Calculated properties

tetragonal Nd₂MnReSn₂ (P4̄m2), at 1.5 GPa by PBEsol+DMFT => largest long-lived d-shell local moment in the paramagnetic state 3.134 μB, max. instantaneous d moment 3.370 μB
orthorhombic VCu₂ (Immm) by DFT (r2SCAN) => volume 12.0 Å³ per atom
trigonal Sr₂CoZnO₂S₂ (P3m1) by PBE0 => calculated energy band gap 3.75 eV
monoclinic ScOI (C2/m), -3% biaxial strain in the (100) plane, other dimensions held by HSE06+D3 => calculated minimum vertical band gap 3.518 eV, average in-plane stress (σ_xx + σ_yy)/2 (tensile > 0) -5.475 GPa